Relaxed structures from a DFT study of an As dangling bond (backed by three Ga) near the interface of HfO2 on GaAs(110)

They can include metastable forms and reference structures, such as a clean host or a free molecule. Learned potentials proposed many of the starting structures, and made any amorphous part.

A reaction's end (As48Ga48H5Hf39O78, charge +1), relaxed in r2SCAN:
218
Lattice="11.3358 0 0 0 12.0234 0 -0.0142 0.5917 27.5038" pbc="T T T"
Ga 8.204 2.27 0.111
As 1.252 0.112 0.305
As 6.896 4.374 0.29
Ga 2.832 2.052 0.434
As 1.323 4.042 0.436
Ga 8.689 10.38 0.485
Ga 8.495 6.168 0.63
As 7.335 8.325 0.65
Ga 2.656 10.156 0.577
As 1.293 8.082 0.723
Ga 2.625 6.03 0.803
Ga 5.843 0.191 2.189
As 9.817 2.181 2.192
Ga 0.019 0.236 2.4
As 4.299 2.124 2.414
Ga 5.656 4.179 2.409
As 4.31 10.248 2.37
Ga 11.304 4.093 2.454
As 4.322 6.213 2.501
Ga 5.698 8.247 2.496
As 9.949 6.147 2.559
As 9.963 10.259 2.554
Ga 11.251 8.206 2.694
As 7.083 0.176 4.337
Ga 8.514 2.164 4.291
As 1.435 0.22 4.425
Ga 2.917 2.168 4.435
As 1.467 4.162 4.401
As 7.082 4.154 4.412
Ga 2.869 10.247 4.395
Ga 2.857 6.197 4.477
Ga 8.47 6.163 4.495
As 1.469 8.217 4.548
As 7.108 8.206 4.488
Ga 8.499 10.229 4.497
Ga 5.689 0.183 6.345
As 9.934 2.19 6.325
Ga 0.023 0.197 6.444
Ga 0.028 4.188 6.38
Ga 5.682 4.18 6.423
As 4.258 10.217 6.424
As 4.278 2.177 6.464
As 4.288 6.196 6.472
As 9.939 6.19 6.454
Ga 0.018 8.2 6.516
Ga 5.679 8.217 6.462
As 9.95 10.209 6.483
Ga 8.5 2.206 8.314
As 7.124 12.196 8.339
As 1.478 4.207 8.356
As 7.097 4.203 8.428
Ga 8.523 6.205 8.449
Ga 2.829 10.211 8.428
As 1.416 0.189 8.484
Ga 2.847 2.178 8.452
Ga 2.888 6.207 8.481
As 1.45 8.184 8.499
As 7.103 8.215 8.462
Ga 8.55 10.194 8.489
Ga 5.597 12.209 10.231
As 10.034 2.206 10.257
Ga 0.11 4.236 10.344
Ga 5.641 4.196 10.402
As 9.942 6.185 10.447
Ga 5.66 8.242 10.437
As 4.23 2.187 10.478
As 4.27 6.221 10.519
Ga 0.079 8.144 10.525
As 4.184 10.21 10.46
As 10.019 10.164 10.496
Ga 0.064 12.195 10.557
Ga 8.795 2.71 12.213
As 7.086 11.867 12.169
As 1.543 4.191 12.327
As 7.007 4.252 12.434
Ga 8.409 6.25 12.364
H 7.818 1.168 12.486
As 7.018 8.23 12.458
Ga 8.667 10.019 12.515
Ga 2.743 10.208 12.51
Ga 2.917 2.146 12.591
As 1.462 8.117 12.574
Ga 2.999 6.158 12.662
As 1.38 12.243 12.659
Ga 5.584 12.022 13.982
As 10.09 2.399 14.245
Ga 0.039 4.58 14.157
As 9.675 6.271 14.423
Ga 11.199 8.216 14.439
Ga 5.662 8.239 14.533
As 4.084 10.163 14.483
As 4.359 2.054 14.56
Ga 5.708 4.154 14.561
Ga 11.136 12.232 14.646
As 9.793 10.209 14.699
As 4.326 6.175 14.759
H 8.931 2.495 15.213
O 1.23 5.145 15.401
O 6.483 11.674 15.6
H 6.631 8.49 15.728
O 7.037 4.129 15.959
O 0.405 8.049 16.33
O 0.073 0.731 16.515
Hf 4.36 11.937 16.659
Hf 8.334 5.641 16.761
Hf 1.557 6.287 16.869
O 8.662 7.898 17.227
O 9.059 3.839 17.327
O 6.528 6.307 17.437
Hf 10.24 9.072 17.365
Hf 7.24 11.634 17.39
O 3.07 1.211 17.474
O 5.846 1.207 17.476
O 2.727 10.771 17.514
Hf 6.92 2.88 17.631
O 3.231 7.504 17.637
O 8.519 1.333 17.667
Hf 10.383 2.357 17.677
O 2.873 4.939 17.74
O 5.081 3.796 17.84
O 5.371 10.524 17.794
O 8.983 10.674 17.815
O 0.187 5.528 18.022
Hf 4.635 5.952 18.025
Hf 1.284 12.206 18.076
O 1.073 2.477 18.214
Hf 3.203 3.036 18.401
Hf 3.703 9.305 18.5
O 0.059 10.43 18.699
O 8.706 5.967 18.767
Hf 7.41 7.586 18.952
O 10.798 0.943 19.142
O 10.639 7.94 19.065
O 5.274 7.771 19.239
O 7.252 11.804 19.493
Hf 9.325 11.691 19.626
O 7.153 3.228 19.665
O 10.414 3.471 19.686
Hf 10.543 5.929 19.655
O 2.152 9.072 19.877
O 7.707 9.295 19.89
O 1.926 0.684 19.996
O 4.339 2.151 20.043
O 4.925 5.235 19.983
O 2.245 3.755 20.068
O 4.202 10.375 20.235
Hf 0.165 9.154 20.397
Hf 0.716 2.415 20.461
Hf 6.278 10.49 20.659
O 7.244 6.836 20.843
Hf 8.771 3.398 20.947
O 8.93 1.255 20.985
Hf 5.527 3.455 20.981
O 0.669 6.393 21.041
O 10.136 10.606 21.109
O 9.405 5.289 21.24
Hf 3.489 0.593 21.253
Hf 5.254 6.791 21.285
O 3.284 7.069 21.456
Hf 2.258 5.171 21.573
O 5.425 12.115 21.619
O 10.044 8.042 21.697
Hf 3.126 9.167 21.759
O 5.293 8.826 21.886
O 0.159 1.283 22.103
O 0.878 3.703 22.128
O 7.214 4.342 22.127
O 4.108 4.294 22.249
O 1.141 8.92 22.251
O 7.532 10.858 22.348
O 2.89 1.878 22.587
Hf 8.176 6.266 22.596
O 3.054 11.065 22.583
O 5.926 2.321 22.719
Hf 9.193 9.577 22.758
Hf 9.659 0.894 22.881
O 9.317 2.992 22.867
Hf 0.197 7.25 23.082
O 5.869 6.505 23.198
O 1.772 5.893 23.392
O 7.74 8.268 23.354
Hf 6.253 12.276 23.418
O 9.99 6.052 23.629
Hf 0.932 2.425 23.766
O 10.024 11.143 23.817
Hf 5.8 8.653 23.927
O 3.533 8.81 23.944
Hf 4.219 3.049 23.971
Hf 7.593 3.186 24.024
O 7.905 1.139 24.062
O 10.254 8.6 24.197
O 5.53 10.606 24.311
O 4.584 0.964 24.501
O 7.808 5.328 24.496
O 10.701 1.451 24.63
Hf 3.405 11.397 24.573
O 1.712 12.455 24.677
O 2.42 3.219 24.847
O 4.002 5.047 24.794
O 0.176 4.223 24.907
O 5.914 3.534 25.029
Hf 5.812 5.686 25.214
O 0.882 7.278 25.18
Hf 2.029 5.256 25.301
O 0.961 9.88 25.336
Hf 9.811 5.09 25.392
Hf 11.299 11.674 25.412
O 5.68 7.626 25.578
Hf 2.554 8.541 25.672
O 8.811 3.372 25.795
Hf 10.733 8.579 26.102
O 3.419 10.316 26.319
O 3.114 6.772 26.431
O 9.738 6.788 26.578
O 10.011 10.434 26.615
H 3.882 2.626 26.793
H 6.416 8.892 26.961
As 7.031 0.707 27.494

A reaction's end (As48Ga48H5Hf39O78, charge +1), relaxed in r2SCAN:
218
Lattice="11.3358 0 0 0 12.0234 0 -0.0142 0.5917 27.5038" pbc="T T T"
Ga 8.213 2.266 0.117
As 1.255 0.109 0.299
As 6.904 4.372 0.286
Ga 2.837 2.049 0.43
As 1.325 4.04 0.435
Ga 8.691 10.38 0.486
Ga 8.498 6.169 0.632
As 7.338 8.325 0.649
Ga 2.66 10.155 0.577
As 1.294 8.083 0.72
Ga 2.624 6.029 0.804
Ga 5.846 0.187 2.191
As 9.822 2.176 2.189
Ga 0.023 0.23 2.395
As 4.301 2.119 2.409
Ga 5.657 4.175 2.399
As 4.315 10.243 2.367
Ga 11.307 4.089 2.456
As 4.323 6.209 2.497
Ga 5.7 8.241 2.496
As 9.954 6.143 2.557
As 9.964 10.255 2.552
Ga 11.253 8.204 2.694
As 7.084 0.17 4.34
Ga 8.519 2.155 4.288
As 1.439 0.212 4.416
Ga 2.919 2.16 4.432
As 7.089 4.148 4.39
As 1.47 4.155 4.401
Ga 2.873 10.241 4.392
Ga 2.857 6.191 4.475
Ga 8.477 6.157 4.493
As 1.472 8.212 4.544
As 7.111 8.197 4.486
Ga 8.5 10.223 4.496
As 9.939 2.18 6.318
Ga 0.028 0.187 6.434
Ga 5.694 0.176 6.355
Ga 0.033 4.176 6.383
Ga 5.683 4.171 6.389
As 4.267 10.208 6.414
As 4.28 2.169 6.46
As 4.286 6.186 6.469
As 9.948 6.183 6.451
Ga 0.022 8.198 6.514
Ga 5.68 8.206 6.46
As 9.951 10.202 6.478
Ga 8.524 2.174 8.322
As 1.468 4.19 8.369
As 7.11 4.183 8.373
Ga 8.519 6.2 8.436
Ga 2.855 10.212 8.424
As 7.12 12.184 8.352
Ga 2.847 2.162 8.45
Ga 2.869 6.197 8.471
As 1.46 8.192 8.493
As 7.102 8.209 8.46
Ga 8.553 10.191 8.488
As 1.427 12.194 8.466
As 10.018 2.186 10.283
Ga 0.074 4.202 10.348
Ga 5.594 4.177 10.293
Ga 5.681 12.187 10.323
As 9.96 6.191 10.424
Ga 5.659 8.242 10.438
As 4.241 2.149 10.471
As 4.266 6.215 10.501
Ga 0.079 8.161 10.512
As 4.206 10.219 10.46
As 10.002 10.163 10.502
Ga 0.054 12.191 10.518
As 7.219 4.204 12.11
Ga 8.587 2.2 12.211
As 7.278 12.18 12.197
As 1.507 4.175 12.332
Ga 8.459 6.299 12.35
As 7.024 8.248 12.453
Ga 8.591 10.13 12.5
Ga 2.752 10.215 12.489
Ga 2.887 2.144 12.555
Ga 2.955 6.14 12.609
As 1.46 8.123 12.569
As 1.366 12.231 12.64
H 6.327 4.087 13.34
Ga 5.713 12.091 13.955
As 10.013 2.336 14.205
Ga 11.323 4.495 14.165
As 9.67 6.236 14.429
Ga 11.183 8.197 14.427
As 4.163 10.244 14.415
Ga 5.679 8.282 14.526
As 4.286 2.009 14.575
Ga 11.125 12.228 14.647
As 9.796 10.191 14.688
As 4.211 6.28 14.765
Ga 5.332 4.158 15.068
H 8.925 2.398 15.254
O 1.164 5.03 15.447
O 6.509 11.687 15.607
H 6.633 8.467 15.742
O 6.991 4.125 15.989
O 0.397 8.017 16.323
O 0.08 0.738 16.526
Hf 4.363 11.933 16.646
Hf 8.313 5.636 16.765
Hf 1.548 6.253 16.842
O 8.657 7.886 17.227
O 9.04 3.818 17.308
Hf 10.236 9.065 17.349
O 6.507 6.315 17.437
Hf 7.23 11.605 17.406
O 3.082 1.202 17.487
O 5.856 1.198 17.483
O 2.733 10.761 17.492
O 8.533 1.315 17.717
Hf 10.397 2.352 17.672
Hf 6.953 2.852 17.663
O 2.873 4.939 17.747
O 3.218 7.501 17.657
O 5.07 3.796 17.761
O 5.375 10.51 17.78
O 8.977 10.659 17.825
O 0.194 5.532 18.04
Hf 4.62 5.968 18.059
Hf 1.292 12.197 18.075
O 1.083 2.484 18.215
Hf 3.201 3.031 18.406
Hf 3.698 9.303 18.501
O 0.067 10.428 18.683
O 8.697 5.951 18.763
Hf 7.404 7.579 18.956
O 10.814 0.946 19.146
O 10.627 7.945 19.066
O 5.267 7.765 19.252
O 7.246 11.796 19.507
Hf 9.323 11.708 19.617
O 7.142 3.233 19.673
O 10.412 3.469 19.683
Hf 10.54 5.941 19.657
O 2.149 9.085 19.878
O 7.691 9.283 19.895
O 1.933 0.686 19.995
O 4.35 2.158 20.037
O 4.927 5.218 19.981
O 2.25 3.751 20.076
O 4.209 10.372 20.234
Hf 0.16 9.163 20.39
Hf 0.716 2.415 20.461
Hf 6.279 10.483 20.676
O 7.238 6.824 20.845
O 8.928 1.26 20.983
Hf 5.525 3.448 21.009
Hf 8.773 3.403 20.952
O 0.666 6.39 21.046
O 10.127 10.611 21.098
O 9.404 5.293 21.242
Hf 3.491 0.595 21.256
Hf 5.249 6.779 21.297
O 3.28 7.065 21.447
Hf 2.251 5.17 21.576
O 5.425 12.116 21.63
O 10.043 8.045 21.694
Hf 3.124 9.166 21.759
O 5.29 8.816 21.891
O 0.16 1.282 22.102
O 0.872 3.703 22.128
O 7.215 4.34 22.135
O 1.138 8.921 22.246
O 4.112 4.303 22.258
O 7.53 10.855 22.36
O 2.897 1.884 22.586
Hf 8.175 6.267 22.602
O 3.051 11.066 22.579
O 5.923 2.317 22.732
Hf 9.193 9.576 22.757
Hf 9.66 0.892 22.879
O 9.319 2.993 22.867
Hf 0.197 7.253 23.082
O 5.87 6.501 23.206
O 1.774 5.895 23.395
O 7.739 8.266 23.354
Hf 6.251 12.274 23.43
O 9.99 6.054 23.63
Hf 0.928 2.427 23.767
O 10.028 11.142 23.811
Hf 5.798 8.65 23.932
O 3.53 8.808 23.942
Hf 4.218 3.047 23.986
Hf 7.6 3.184 24.035
O 7.908 1.138 24.063
O 10.254 8.601 24.196
O 5.525 10.603 24.314
O 4.58 0.962 24.509
O 7.81 5.329 24.501
O 10.698 1.451 24.629
Hf 3.399 11.394 24.573
O 1.711 12.46 24.671
O 2.415 3.22 24.848
O 4.003 5.042 24.807
O 0.175 4.225 24.905
O 5.919 3.532 25.034
Hf 5.815 5.684 25.225
O 0.881 7.28 25.18
Hf 2.028 5.257 25.305
O 0.964 9.883 25.331
Hf 9.813 5.094 25.396
Hf 11.3 11.675 25.411
O 5.677 7.624 25.583
Hf 2.554 8.54 25.674
O 8.817 3.371 25.795
Hf 10.733 8.581 26.102
O 3.421 10.315 26.317
O 3.113 6.772 26.43
O 9.74 6.793 26.578
O 10.012 10.436 26.611
H 3.885 2.624 26.785
H 6.419 8.894 26.961
As 7.034 0.706 27.493

A reaction's end (As48Ga48H5Hf39O78, charge +1), relaxed in r2SCAN:
218
Lattice="11.3358 0 0 0 12.0234 0 -0.0142 0.5917 27.5038" pbc="T T T"
As 7.039 0.119 0.007
Ga 8.192 2.279 0.088
As 1.241 0.123 0.306
As 6.89 4.38 0.291
Ga 2.822 2.06 0.439
As 1.32 4.049 0.441
Ga 8.689 10.381 0.477
Ga 8.5 6.167 0.625
Ga 2.644 10.161 0.57
As 1.281 8.089 0.726
As 7.334 8.325 0.651
Ga 2.619 6.039 0.795
Ga 5.846 0.201 2.207
As 9.808 2.193 2.212
Ga 0.017 0.248 2.405
As 4.298 2.136 2.421
Ga 5.665 4.187 2.414
As 4.307 10.258 2.37
Ga 11.308 4.096 2.457
As 4.321 6.223 2.499
Ga 5.702 8.255 2.498
As 9.951 6.155 2.564
As 9.961 10.269 2.558
Ga 11.255 8.215 2.699
Ga 8.529 2.172 4.33
As 1.438 0.236 4.431
As 7.088 0.192 4.363
Ga 2.927 2.179 4.445
As 1.47 4.174 4.408
As 7.087 4.171 4.429
Ga 2.881 10.258 4.402
Ga 2.868 6.202 4.48
Ga 8.485 6.173 4.506
As 7.111 8.219 4.495
Ga 8.509 10.238 4.507
As 1.476 8.231 4.557
Ga 5.713 0.192 6.391
As 9.939 2.208 6.381
Ga 0.049 4.192 6.399
As 4.269 10.236 6.435
Ga 0.043 0.208 6.46
As 4.288 2.192 6.476
Ga 5.705 4.183 6.455
As 4.291 6.208 6.485
As 9.954 6.206 6.468
Ga 0.043 8.211 6.537
Ga 5.692 8.222 6.477
As 9.963 10.227 6.489
As 7.147 0.192 8.384
Ga 8.561 2.196 8.434
As 1.476 4.211 8.382
As 1.428 0.209 8.497
Ga 2.876 2.181 8.481
As 7.119 4.203 8.458
Ga 2.9 6.2 8.506
Ga 8.542 6.201 8.469
As 1.467 8.215 8.528
As 7.127 8.23 8.463
Ga 2.877 10.23 8.464
Ga 8.578 10.206 8.511
Ga 0.099 4.201 10.383
Ga 5.752 12.213 10.394
As 4.283 2.172 10.48
As 9.989 2.232 10.451
Ga 5.692 4.17 10.469
As 4.315 6.229 10.512
As 9.947 6.187 10.464
Ga 0.065 8.148 10.545
Ga 5.706 8.239 10.457
As 4.259 10.246 10.476
As 10.007 10.198 10.52
Ga 0.062 12.222 10.564
As 1.598 4.192 12.294
As 7.338 12.247 12.278
Ga 8.434 6.214 12.407
Ga 8.653 2.307 12.532
As 7.083 4.197 12.465
As 7.07 8.251 12.456
Ga 8.603 10.14 12.545
Ga 2.766 10.181 12.476
Ga 2.942 2.132 12.584
Ga 3.017 6.154 12.636
As 1.464 8.119 12.561
As 1.416 12.229 12.621
Ga 5.665 12.02 13.95
Ga 0.085 4.429 14.155
As 9.733 6.199 14.424
Ga 11.191 8.167 14.432
As 4.143 10.188 14.409
As 4.379 2.065 14.541
As 10.086 2.415 14.545
Ga 5.706 4.176 14.531
Ga 5.69 8.245 14.508
As 9.86 10.211 14.648
Ga 11.159 12.273 14.599
As 4.337 6.207 14.7
H 7.729 2.077 15.344
O 1.272 5.194 15.321
H 7.103 1.662 15.409
O 6.423 11.587 15.63
H 6.631 8.479 15.724
O 6.986 4.238 15.959
O 0.414 8.055 16.311
O 0.127 0.595 16.496
Hf 4.371 11.895 16.656
Hf 8.324 5.632 16.757
Hf 1.549 6.279 16.839
O 8.666 7.879 17.212
O 3.081 1.188 17.447
O 8.971 3.793 17.362
O 6.515 6.34 17.441
Hf 10.242 9.054 17.357
Hf 7.226 11.588 17.418
O 5.845 1.168 17.484
Hf 10.346 2.289 17.481
O 2.741 10.735 17.493
Hf 6.922 2.864 17.582
O 3.229 7.481 17.616
O 8.534 1.266 17.688
O 2.873 4.923 17.687
O 5.079 3.777 17.823
O 5.369 10.489 17.83
O 8.973 10.635 17.808
O 0.147 5.526 17.951
Hf 4.633 5.933 18.02
O 1.054 2.48 18.139
Hf 1.298 12.184 18.061
Hf 3.176 3.022 18.364
Hf 3.693 9.274 18.509
O 0.045 10.429 18.706
O 8.694 5.955 18.771
Hf 7.404 7.574 18.949
O 10.808 0.97 19.081
O 10.642 7.923 19.052
O 5.248 7.759 19.25
O 7.262 11.79 19.501
O 7.134 3.208 19.636
Hf 10.541 5.879 19.63
Hf 9.351 11.717 19.581
O 10.426 3.547 19.707
O 2.136 9.056 19.872
O 7.674 9.278 19.89
O 1.922 0.704 19.981
O 4.311 2.149 20.032
O 2.218 3.765 20.025
O 4.905 5.225 19.971
O 4.176 10.372 20.241
Hf 0.681 2.429 20.397
Hf 0.143 9.147 20.387
Hf 6.262 10.485 20.648
O 7.219 6.83 20.839
O 8.943 1.272 20.95
Hf 5.516 3.444 20.948
Hf 8.761 3.412 20.907
O 0.651 6.383 21.027
O 10.113 10.618 21.091
Hf 3.47 0.593 21.244
O 9.382 5.312 21.237
Hf 5.232 6.782 21.279
O 3.265 7.067 21.454
Hf 2.245 5.16 21.554
O 5.411 12.121 21.606
O 10.033 8.054 21.69
Hf 3.111 9.166 21.755
O 5.276 8.82 21.885
O 0.157 1.289 22.07
O 0.887 3.697 22.111
O 7.196 4.343 22.106
O 4.098 4.292 22.232
O 1.126 8.922 22.247
O 7.508 10.852 22.345
O 2.892 1.871 22.6
Hf 8.161 6.268 22.582
O 3.042 11.066 22.584
O 5.919 2.322 22.708
Hf 9.178 9.589 22.74
Hf 9.661 0.908 22.846
O 9.302 2.999 22.839
Hf 0.183 7.25 23.063
O 5.855 6.507 23.198
O 7.731 8.271 23.343
O 1.759 5.895 23.379
Hf 6.246 12.277 23.401
O 9.978 6.059 23.625
Hf 0.944 2.417 23.734
O 10.018 11.153 23.799
Hf 5.797 8.657 23.917
O 3.523 8.812 23.944
O 7.9 1.142 24.04
Hf 4.212 3.053 23.956
Hf 7.575 3.187 23.988
O 10.235 8.607 24.189
O 5.52 10.61 24.308
O 4.586 0.97 24.503
O 7.798 5.322 24.482
O 10.703 1.46 24.601
Hf 3.408 11.403 24.566
O 1.705 12.45 24.678
O 2.415 3.221 24.842
O 3.99 5.056 24.781
O 0.17 4.23 24.902
O 5.907 3.54 25.018
Hf 5.803 5.692 25.192
O 0.87 7.284 25.172
Hf 2.017 5.258 25.281
O 0.944 9.882 25.34
Hf 9.8 5.089 25.377
Hf 11.283 11.682 25.387
O 5.681 7.631 25.574
Hf 2.541 8.546 25.659
O 8.8 3.371 25.789
Hf 10.719 8.583 26.082
O 3.403 10.321 26.319
O 3.099 6.779 26.429
O 9.729 6.785 26.576
O 9.995 10.443 26.608
H 3.881 2.634 26.809
H 6.411 8.876 26.964

A reaction's end (As48Ga48H5Hf39O78, charge +1), relaxed in r2SCAN:
218
Lattice="11.3358 0 0 0 12.0234 0 -0.0142 0.5917 27.5038" pbc="T T T"
Ga 8.21 2.27 0.117
As 1.253 0.112 0.302
As 6.901 4.374 0.292
Ga 2.836 2.052 0.433
As 1.323 4.042 0.434
Ga 8.692 10.381 0.487
Ga 8.499 6.17 0.632
Ga 2.658 10.157 0.578
As 1.293 8.083 0.72
As 7.338 8.326 0.651
Ga 2.625 6.03 0.804
Ga 5.848 0.19 2.194
As 9.82 2.179 2.196
Ga 0.023 0.234 2.4
As 4.303 2.122 2.411
Ga 5.661 4.177 2.414
As 4.315 10.245 2.368
Ga 11.309 4.09 2.457
As 4.324 6.211 2.5
Ga 5.701 8.244 2.499
As 9.954 6.144 2.559
As 9.967 10.257 2.553
Ga 11.255 8.204 2.697
As 7.086 0.173 4.345
Ga 8.519 2.16 4.299
As 1.442 0.216 4.421
Ga 2.925 2.164 4.435
As 1.474 4.157 4.401
As 7.087 4.152 4.417
Ga 2.875 10.244 4.394
Ga 2.863 6.19 4.481
Ga 8.477 6.159 4.497
As 1.477 8.212 4.549
As 7.111 8.2 4.491
Ga 8.502 10.225 4.496
As 9.94 2.185 6.33
Ga 0.029 0.193 6.439
Ga 5.698 0.178 6.362
Ga 0.039 4.177 6.383
Ga 5.692 4.173 6.435
As 4.266 10.212 6.419
As 4.285 2.172 6.464
As 4.29 6.187 6.48
As 9.951 6.182 6.453
Ga 0.026 8.196 6.519
Ga 5.681 8.208 6.467
As 9.959 10.203 6.475
Ga 8.532 2.187 8.34
As 1.473 4.188 8.37
As 7.105 4.18 8.439
Ga 8.521 6.189 8.437
Ga 2.846 10.22 8.425
As 7.135 12.19 8.354
As 1.42 0.185 8.478
Ga 2.858 2.164 8.453
Ga 2.879 6.191 8.486
As 1.465 8.187 8.505
As 7.113 8.207 8.461
Ga 8.555 10.193 8.476
As 9.986 2.207 10.331
Ga 0.081 4.194 10.348
Ga 5.708 12.198 10.33
Ga 5.634 4.165 10.415
As 9.956 6.176 10.43
Ga 5.673 8.236 10.439
As 4.237 10.224 10.434
As 4.254 2.144 10.465
As 4.286 6.21 10.508
Ga 0.047 8.162 10.5
As 10.014 10.18 10.489
Ga 0.045 12.223 10.531
Ga 8.504 2.292 12.243
As 7.29 12.194 12.221
As 1.574 4.167 12.293
Ga 8.359 6.228 12.27
As 7.018 4.196 12.419
As 1.534 8.095 12.512
As 7.037 8.251 12.458
Ga 8.591 10.135 12.459
Ga 2.805 10.238 12.456
Ga 2.944 2.118 12.569
As 1.386 12.228 12.635
Ga 3.049 6.109 12.656
Ga 5.689 12.105 13.952
Ga 0.089 4.443 14.134
As 10.054 2.337 14.185
As 9.615 6.086 14.403
As 4.162 10.222 14.416
Ga 5.698 4.156 14.539
Ga 5.668 8.248 14.52
Ga 0.261 8.636 14.47
As 4.346 2.062 14.571
H 8.7 4.87 14.6
Ga 11.161 12.258 14.641
As 9.817 10.209 14.684
As 4.324 6.187 14.766
H 9.057 2.435 15.325
O 1.214 5.092 15.395
O 6.525 11.68 15.591
H 6.625 8.479 15.731
O 6.997 4.122 15.984
O 0.442 8.074 16.272
O 0.076 0.73 16.52
Hf 4.351 11.938 16.625
Hf 8.319 5.641 16.793
Hf 1.568 6.254 16.841
O 8.654 7.887 17.227
O 9.043 3.83 17.333
Hf 10.217 9.077 17.351
Hf 7.216 11.621 17.398
O 3.067 1.197 17.475
O 5.834 1.199 17.466
O 6.518 6.304 17.454
O 2.719 10.758 17.482
Hf 6.907 2.871 17.636
O 3.222 7.496 17.64
O 8.517 1.317 17.7
Hf 10.376 2.345 17.672
O 2.867 4.928 17.73
O 5.359 10.52 17.765
O 8.964 10.654 17.81
O 5.071 3.791 17.863
O 0.173 5.551 17.994
Hf 4.626 5.947 18.038
Hf 1.283 12.196 18.075
O 1.068 2.476 18.211
Hf 3.199 3.022 18.4
Hf 3.698 9.305 18.491
O 0.053 10.426 18.676
O 8.697 5.966 18.782
Hf 7.397 7.589 18.967
O 10.643 7.939 19.045
O 10.798 0.942 19.143
O 5.267 7.773 19.242
O 7.235 11.799 19.502
Hf 9.309 11.704 19.619
O 7.147 3.23 19.67
O 10.414 3.48 19.682
Hf 10.547 5.928 19.65
O 2.146 9.085 19.869
O 7.701 9.295 19.899
O 1.925 0.683 19.993
O 4.337 2.146 20.046
O 4.915 5.239 19.991
O 2.244 3.753 20.064
O 4.204 10.374 20.226
Hf 0.157 9.158 20.383
Hf 0.712 2.415 20.457
Hf 6.273 10.487 20.678
O 7.234 6.836 20.849
Hf 8.769 3.406 20.946
O 8.925 1.259 20.98
Hf 5.523 3.453 20.983
O 0.668 6.39 21.032
O 10.127 10.61 21.093
O 9.404 5.297 21.238
Hf 3.484 0.595 21.256
Hf 5.244 6.788 21.299
O 3.275 7.072 21.453
Hf 2.256 5.167 21.571
O 5.417 12.111 21.632
O 10.044 8.045 21.686
Hf 3.12 9.169 21.754
O 5.288 8.825 21.89
O 0.155 1.284 22.099
O 0.875 3.704 22.123
O 7.212 4.346 22.128
O 1.135 8.921 22.239
O 4.107 4.299 22.252
O 7.531 10.862 22.356
O 2.887 1.882 22.587
Hf 8.174 6.268 22.599
O 3.046 11.064 22.58
O 5.923 2.322 22.719
Hf 9.193 9.578 22.752
Hf 9.656 0.895 22.878
O 9.315 2.995 22.863
Hf 0.196 7.253 23.077
O 5.865 6.506 23.207
O 7.738 8.27 23.35
O 1.769 5.893 23.388
Hf 6.249 12.28 23.428
O 9.988 6.055 23.627
Hf 0.929 2.427 23.763
O 10.026 11.144 23.809
Hf 5.796 8.654 23.933
O 3.53 8.811 23.942
Hf 4.217 3.05 23.975
Hf 7.595 3.189 24.027
O 7.905 1.143 24.062
O 10.254 8.602 24.19
O 5.527 10.607 24.313
O 4.579 0.965 24.503
O 7.807 5.332 24.498
O 10.698 1.452 24.626
Hf 3.399 11.396 24.572
O 1.71 12.46 24.672
O 2.416 3.222 24.843
O 4.001 5.047 24.799
O 0.174 4.226 24.902
O 5.915 3.535 25.03
Hf 5.811 5.686 25.224
O 0.882 7.281 25.174
Hf 2.027 5.258 25.301
O 0.962 9.884 25.331
Hf 9.811 5.094 25.393
Hf 11.298 11.676 25.409
O 5.678 7.627 25.583
Hf 2.553 8.542 25.673
O 8.812 3.375 25.793
Hf 10.733 8.582 26.098
O 3.419 10.317 26.317
O 3.112 6.773 26.429
O 9.739 6.793 26.575
O 10.01 10.436 26.609
H 3.882 2.627 26.787
H 6.419 8.894 26.963
As 7.034 0.708 27.496
